## Bi3CoO6 (space group Cmc21)
r²SCAN+U results
electron mass (along c): 3.0 m_e
electron mass (along a): 9.1 m_e